DFT results

Calculations on LuSc3Ge4 (Cm, No. 8) with r2SCAN yield an average distance from Sc to its 7 nearest neighbors of 2.881 Å and an average distance from Lu to its 7 nearest neighbors of 2.892 Å.